DFT results

Calculations on Ba2InOsO6 in Fm-3m with r²SCAN yield a saturation magnetization of 0.00 T.
In experiments on RbLaGeS4 (orthorhombic), the density is 3.663 g/cm³ (single crystal, calculated from X-ray cell). Calculations on RbLaGeS4 in P21 with r²SCAN+rVV10 yield a density of 3.69 g/cm³, an E_compound − E_competing phases of -35 meV per atom and a cohesive energy Ec of 4.60 eV per atom.
As measured, MgTi2O5 (Cmcm) has a bulk modulus of 165 GPa (karrooite, pseudobrookite type, ordered cations, isothermal, K' fixed at 4, high-pressure X-ray diffraction). Calculations on pseudobrookite MgTi2O5 with r²SCAN yield a bulk modulus of 178 GPa.
With r²SCAN, we obtain for PbZr(BO3)2 in R32 a cell volume per atom of 13 Å³/atom.